[r²SCAN+rVV10] lone Co atom on free-standing graphene with a single C vacancy, strained by +6% biaxially, at the transition state for passing through (remark: the spin state depends on the k-mesh): Hirshfeld atomic spin moment, Co = 0.06 μB, total magnetic moment = 0.01 μB